DFT results

[r²SCAN] 4H-SiC, complex formed by Cl on the C site and a Si-on-C antisite defect (Cl(C)–Si(C)), 4H, q = +1, C site with 4 Si at 1.88–1.90 Å and C site with 4 Si at 1.89 Å (remark: such values missed their lab check; the frozen core may make Si's shifts 10 to 20% too large): Si 2p EB(defective) − EB(pristine) in the initial-state picture for an atom 1.5 Å from the defect centre = 0.74 eV, Si 2p EB(defective) − EB(pristine) in the initial-state picture for an atom 1.6 Å from the defect centre = -2.19 eV, Si 2p EB(defective) − EB(pristine) in the initial-state picture for an atom 2.6 Å from the defect centre = -0.26 eV, initial-state Si 2p core-level shift (CLS) in binding energy vs. pristine bulk, mean over 2 atoms 2.7 Å from the defect centre = -0.20 eV, initial-state Si 2p core-level shift (CLS) in binding energy vs. pristine bulk, mean over 2 atoms 3.4 Å from the defect centre = 1.30 eV, Si 2p EB(defective) − EB(pristine) in the initial-state picture for an atom 3.6 Å from the defect centre = -0.05 eV